Ag2NaAsO4 [No. 121], (100) slab, film 12.3 angstroms in thickness | HISS | theoretical minimum vertical band gap 2.899 eV
Ba4CaTe5, (11-20) film, about 10 Å thick ({110} on the underlying cubic axes) | PBEsol | theoretical minimum vertical band gap 1.646 eV
Cs2PbSbH [P21/m], (010) surface, 13.9 Å film | HSE06 (remark: doubtful: the run may have ended in a false, metastable or unconverged electronic or spin state) | theoretical minimum vertical band gap 1.065 eV
Cd2Zn3S5 [C2], (100) surface, 13.2 Å film | r2SCAN | theoretical minimum vertical band gap 1.590 eV
LiNbO3-type magnesium titanate | r2SCAN | theoretical minimum vertical band gap 4.059 eV [experiment: MgTiO3 (R-3): band gap 3.7 eV (298 K)]
Rb2AgNbSe4 [Fddd] | HSE06 | theoretical minimum vertical band gap 2.669 eV
Sr2PtH6 [Cmce], (110) surface, 10.3 Å film | PBEsol | theoretical minimum vertical band gap 1.723 eV
KCuO2 [Cmcm] | GAM | theoretical minimum vertical band gap 1.210 eV